DFT-PBEsol run on Mn on a Ni site at the Σ5 (210)[001] symmetric tilt grain boundary of CaF2-type NiSi2, one solute atom per 1.30 nm² (remark: not checked against measurements; the cut leaves faces that lie above the crystal's plain ones) finished: Rice-Wang change in the work of separation per solute atom (negative if embrittling) (solute at its most stable site on either fracture surface) = 1.38 eV
DFT (LDA) run on HfO2 (polar orthorhombic, No. 29) doped with La and P on 3.12% and 3.12% of the cation sites respectively, stress-free, one quasi-random Hf30LaPO64 cell (remark: not checked against measurements) finished: mean optical permittivity = 5.09
DFT (r2SCAN) run on Al3Ni2 in #164, substitutional Pt on the Al site, the lowest of the inequivalent sites (remark: not checked against measurements) finished: solution energy (against bulk Pt and bulk Al) = 0.57 eV
HSE06 (partly with r2SCAN force constants) + T-matrix and Boltzmann transport run on wurtzite ZnO, C interstitial, charge +1, 1 unpaired electron, no free-carrier scattering, 1e20 defects/cm³ (remark: the same calculation in r2SCAN missed its lab check on dopants that give free carriers; the defect's scattering is probably a little low; leaves out scattering by the defect's spin or reorientation; from a small supercell, whose images affect the defect strongly; the longest shear waves are probably too slow; rough, as an atom is too loosely held to be harmonic) finished: mean phonon-defect scattering rate from the force-constant change alone (0.5 THz) = 0.070 ns⁻¹, mean phonon-defect scattering rate from the force-constant change alone (1 THz) = 0.78 ns⁻¹
optB88-vdW//rev-vdW-DF2 run on AlH3(N(CH3)3) adsorbed on Al/Ir-terminated IrAl(110) precovered with 2.9 PF3 per nm², 1.02 nm² cell (remark: the same calculation in rev-vdW-DF2 missed its lab check on clean surfaces; a bond is so stretched that an adsorbate may be little more than its pieces; it may split as it lands) finished: adsorption energy (negative if bound) = -3.20 eV, change in adsorption energy from the clean surface (positive if weaker) = 0.29 eV
DFT-PBEsol run on NH2/H-terminated AlN(10-10) (one NH2 on each surface Al, one H on each surface N), band of the symmetric N-H stretch of hydrogen-bonded NH2 bonded to Al (2 modes per cell) at the reacting site after the step N-H* + N-Hf(NH2)3* → (N)2Hf(NH2)2* + NH3 (earlier: HfCl4 binds at N-H and loses Cl as HCl, then NH3 replaces the grafted group's Cl with NH2, releasing HCl (three times)), 0.9 nm² cell (remark: not checked against measurements; the product may have lower forms; rough, from few k-points) finished: infrared intensity (per cell, summed over both in-plane directions) = 1100 km/mol
r2SCAN-D4//rev-vdW-DF2 run on solid FeTi2(OiPr)9Cl, molecular crystal, space group P-1, 2 formula units per primitive cell, an ordered model of a disordered crystal (remark: the same calculation in rev-vdW-DF2 missed its lab check on differences between like compounds) finished: static sublimation energy (no vibrations) = 148.5 kJ/mol, sublimation enthalpy at 298 K (estimated as the static energy minus 2RT) = 143.5 kJ/mol, D4 dispersion part of the static sublimation energy = 104.6 kJ/mol
ωB97M-V//r2SCAN+rVV10 run on O3 on GaN(10-10) with every top Ga capped by one NH2 and every top N capped by one H, coverage 1.01 per nm², intact (remark: not checked against measurements; at best metastable, as a reacted form is lower in r2SCAN+rVV10) finished: adsorption energy (negative if bound) = -0.18 eV
r2SCAN+rVV10 run on single Ga adatom on clean InAs(110) finished: distance to the nearest As atom (at its lowest site) = 2.81 Å, height above the clean surface's outermost atom (at its lowest site) = 0.66 Å, Bader charge (at its lowest site) = 0.35 e, magnitude of its Hirshfeld spin moment (at its lowest site) = 0.19 μB
r2SCAN + Landauer transport run on Mn substituting for Ti at the (113) twin boundary in C54 TiSi2, 2.79 solute atoms per nm², with a the shortest axis and c the longest (remark: this method missed its lab check on pure metals' clean boundaries; what a magnetic solute adds depends strongly on the functional; the functionals differ on the solute's moment; may not be converged) finished: specific resistance of one spin channel alone (spin up) = 4.13 fΩ m², specific resistance of one spin channel alone (spin down) = 3.57 fΩ m²
r2SCAN on r2SCAN+rVV10 geometries run on clean Ir(111) surface, N atom (in C2CoNO3; bonded to O and Co, and to Ir of the surface) of reacted Co(CO)3(NO) (split into C2CoNO3 (on Ir) and CO (on Ir)), coverage 0.98 per nm² (remark: other products may be lower) finished: Bader charge of N (ground state) = 0.10 e, Bader charge of N (with the core hole, counting its charge) = -0.38 e, adsorbate's gain of Bader electrons with the core hole (which overstates the charge transfer) = 1.06
LAK on r2SCAN geometries run on In-Ga-Zn oxide (amorphous, 1:2:1 metal atomic ratio), O atom (bonded to 1 In and 2 Ga; 2.70 Å from the defect) at an O vacancy holding two H (charge +2; as one H on metal and a hydroxyl; the missing O was bonded to 2 Ga and 1 Zn; nearest metals Ga at 1.6 Å, Zn at 2.7 Å, Ga at 2.8 Å, Ga at 2.8 Å and Ga at 3.1 Å) (remark: such values missed their lab check; a learned potential made the glass) finished: quadrupole coupling C_Q of ¹⁷O = 5.16 MHz
DFT-PBEsol run on rhenium cluster containing 5 atoms, supported on copper(111), unreacted with the surface (remark: the same calculation in r2SCAN+rVV10 missed its lab check) finished: energy of the heaped or upright form less the flat-lying form = -0.71 eV
r2SCAN with HSE06 band edges run on cubic Y2O3 in Ia-3, Al on Y's site, on the 8a site with 6 O neighbours at a mean 2.28 Å (remark: a further charge may be stable) finished: highest stable charge = 1 e
DFT (r2SCAN) run on In-Ga-Zn oxide (amorphous, 5:1:3 metal atomic ratio), O atom (bonded to 2 In and 1 Ga; 3.09 Å from the defect) at an O vacancy (charge 0; the missing O was bonded to 2 In and 2 Zn; nearest metals Zn at 1.6 Å, Zn at 1.7 Å, In at 2.0 Å, In at 2.3 Å and Ga at 3.3 Å) (remark: such values missed their lab check; a learned potential made the glass; the structure isn't a minimum in HSE06) finished: quadrupole coupling C_Q of ¹⁷O = 2.74 MHz, field-gradient asymmetry η = 0.20
DFT (r2SCAN) run on amorphous Ga-Zn oxide (Ga:Zn = 2:1), Zn atom (neighbours O at 1.94, 1.94, 1.99 and 2.03 Å; nearest metal Ga at 2.93 Å), defect-free, quenched sample 3 (remark: not checked against measurements; a learned potential made the glass) finished: initial-state Zn 1s binding-energy shift (relative to its element's mean in the defect-free film) = -0.24 eV
HSE06 ΔSCF on r2SCAN+rVV10 geometries run on fluorinated monoclinic HfO2(-111), with 18.3 F per nm², C atom (bonded to O and Co; C-O 1.14 Å, C-Co 1.80 Å; one of 5 alike) of intact adsorbed dicobalt hexacarbonyl tert-butylacetylene, coverage 0.76 per nm² (remark: not checked against measurements; the surface is metastable, as it has a lower form; a bond of the surface opens; less sure, as electrons probably drifted into a level that the hole pulls down) finished: core-level C 1s binding-energy shift (relative to C bonded to O and Co in gaseous CCTBA, a mean over 5 such atoms) = -0.05 eV
DFT (r2SCAN) run on zincblende AlAs in #216, substitutional Mn on the Al site, in its lowest form at each charge (remark: not checked against measurements) finished: lowest principal value of the elastic dipole (positive if it expands the crystal) (charge +1, Fermi level at the valence band top) = -1.1 eV, middle principal value of the elastic dipole (positive if it expands the crystal) (charge +1, Fermi level at the valence band top) = -1.1 eV, highest principal value of the elastic dipole (positive if it expands the crystal) (charge +1, Fermi level at the valence band top) = 3.7 eV
r2SCAN on r2SCAN+rVV10 geometries run on hydroxylated alpha-phase Al2O3 (0001) with 15.3 × 10¹⁴ bridging OH groups per cm², C atom (in a molecule with no bond to the surface; bonded to 2 H, C and P) of intact adsorbed BuPO3H2, coverage 0.73 per nm² finished: Bader charge of C (ground state) = -0.67 e, Bader charge of C (with the core hole, counting its charge) = -1.38 e, adsorbate's gain of Bader electrons with the core hole (which overstates the charge transfer) = 0.08
LDA on r2SCAN+rVV10 geometries run on TiN(001)/P4mm-PbZr0.5Ti0.5O3(001)/TiN(001) capacitor under short-circuit boundary conditions, 16 cation planes thick, ending in (Zr,Ti)O2 below and PbO above, ordered alloy, rock-salt TiN strained to fit the film, abrupt single-domain model, polarized away from the top interface (remark: not checked against measurements; the electrode is strained by up to 5.5%; sensitive to spin; carriers spilled into the film in r2SCAN+rVV10, so barriers and fields reflect a pinned band edge, not the interface) finished: out-of-plane electric field in the film (negative if it opposes the polarization) = -1.1 MV/cm
DD-r2SCAN run on 4H-SiC, Mg-Be pair (Mg_Si–Be_Si), on the hexagonal site of Si and the hexagonal site of Si, net spin 2 μB at charge 0 and 1 μB at charge -1, in a metastable form at charge -1 (remark: the spin is unsure) finished: transition level above valence band (0/-1) = 0.86 eV, transition level below conduction band (0/-1) = 2.65 eV
rev-vdW-DF2 run on bare NiAl(110) surface, ordered monolayer of the thiol C10H5F17S (R-SH → RS* + ½ H2, R = 1H,1H,2H,2H-perfluorodecyl), 2.89 molecules per nm², 1 per cell (remark: not checked against measurements) finished: reaction energy per molecule (from the uncoated surface and the gas, negative if favourable) = -1.73 eV, reaction energy per area (from the uncoated surface and the gas, negative if favourable) = -5.0 eV/nm², work function of the uncoated surface = 4.92 eV
LAK on r2SCAN geometries run on In-Zn-O in the amorphous phase (In:Zn at. ratio 1:5), O atom (bonded to 2 In and 3 Zn; 3.84 Å from the defect) at an O vacancy holding one H (charge -1; as H on metal; the missing O was bonded to 2 In and 2 Zn; nearest metals Zn at 1.8 Å, In at 2.3 Å, In at 2.4 Å, Zn at 2.7 Å and Zn at 3.6 Å) (remark: such values missed their lab check; a learned potential made the glass; it may ionize in a larger cell; metals trap two of the electrons, and in HSE06 such forms are almost never as stable as charge +1) finished: quadrupole coupling C_Q of ¹⁷O = 1.50 MHz
DFT (r2SCAN) run on amorphous InGaZnO4 quenched at 270 K/ps, H atom (neighbours Ga at 1.66 Å (which has 2 O), In at 2.06 Å (4 O); nearest O at 2.54 and 2.75 Å) at an O vacancy holding one H (charge 0; as H on metal; the missing O was bonded to 1 In, 1 Ga and 1 Zn; nearest metals Ga at 1.3 Å, Zn at 2.2 Å, In at 2.3 Å, In at 3.1 Å and Ga at 3.5 Å) (remark: not checked against measurements; a learned potential made the glass; it may ionize in a larger cell; this form is never the stable one in HSE06) finished: isotropic ¹H hyperfine coupling = 218 MHz, principal ¹H hyperfine value (smallest in size) = 214 MHz, principal ¹H hyperfine value (middle in size) = 216 MHz, principal ¹H hyperfine value (largest in size) = 223 MHz